USbTe (space group P4/nmm), Re substituting for U, 1 in 8; LDA; density of states within about 0.4 eV of the Fermi energy 2.053 states/eV per atom; spin polarisation of the electronic states near the Fermi level 79.75 %; total spin moment m_s of the cell 15.2 μ_B; largest atomic spin magnetic moment 2.176 μ_B
Hf3ZrSe3Te5 (space group P3m1), Cl substituting for Te (site 1 of 5), 1 in 20; r2SCAN; density of states within about 0.4 eV of the Fermi energy 0.242 states/eV per atom
Al3Y2Si2 (space group C2/m), zirconium-for-yttrium substitution, 1/8 substitution; HSE06; density of states within about 0.4 eV of the Fermi energy 0.228 states/eV per atom
NiCo3Ir (space group Cm); PBEsol; density of states within about 0.4 eV of the Fermi energy 1.267 states/eV per atom; spin polarisation of the electronic states near the Fermi level -40.44 %; shear modulus (VRH average) 127.9 GPa; Hill Young's modulus E_H 328.0 GPa; largest atomic spin magnetic moment 1.755 μ_B; VRH Poisson's ratio 0.282
L12-ordered PtFe3, ruthenium-for-platinum substitution, 1/8 substitution; BEEF-vdW; density of states within about 0.4 eV of the Fermi energy 1.184 states/eV per atom; spin polarisation of the electronic states near the Fermi level -49.72 %; largest atomic spin magnetic moment 2.765 μ_B
AuPt9Nb2 (space group P4/mmm), neutral platinum antisite on the niobium site, supercell size: 24 atoms; r2SCAN; density of states within about 0.4 eV of the Fermi energy 0.816 states/eV per atom
MnCrVSi (space group F-43m), neutral chromium vacancy, supercell size: 32 atoms; LDA; density of states within about 0.4 eV of the Fermi energy 0.992 states/eV per atom; spin polarisation of the electronic states near the Fermi level -13.35 %; total spin moment m_s of the cell 9.087 μ_B; largest atomic spin magnetic moment 1.011 μ_B
CuIrSrO5 (space group C2/c); r2SCAN; density of states within about 0.4 eV of the Fermi energy 0.528 states/eV per atom; spin polarisation of the electronic states near the Fermi level 8.96 %; largest atomic spin magnetic moment 0.550 μ_B
Ga16Pt11NiSr4 (space group I4mm); r2SCAN+rVV10; density of states within about 0.4 eV of the Fermi energy 0.397 states/eV per atom
Al3Fe4V (space group P4/mmm), platinum-for-iron substitution (14-fold site), 1/16 substitution; PBEsol; density of states within about 0.4 eV of the Fermi energy 0.788 states/eV per atom; spin polarisation of the electronic states near the Fermi level -37.77 %; largest atomic spin magnetic moment 0.718 μ_B
Pt4SSe5Te2 (space group P3m1), phosphorus-for-selenium substitution (site 1 of 5), 1/15 substitution; r2SCAN+SOC; density of states within about 0.4 eV of the Fermi energy 0.262 states/eV per atom
Ni2HfSi2 (space group I4/mmm), lead-for-nickel substitution, Pb doping level: 25%; r2SCAN; density of states within about 0.4 eV of the Fermi energy 0.332 states/eV per atom
YbNiC2 (space group Amm2), neutral Yb vacancy, 32-atom cell; GAM (remark: 4f moments left out); density of states within about 0.4 eV of the Fermi energy 0.341 states/eV per atom; total spin moment m_s of the cell 0.000 μ_B; largest atomic spin magnetic moment 0.000 μ_B
ZrHf3Mg3 (space group P63/m); PBEsol; density of states within about 0.4 eV of the Fermi energy 0.847 states/eV per atom
shandite-type Pb2Pd3Se2; MS-B86bl; density of states within about 0.4 eV of the Fermi energy 0.375 states/eV per atom
PtCuAl4 (space group C2/m); r2SCAN+SOC; density of states within about 0.4 eV of the Fermi energy 0.327 states/eV per atom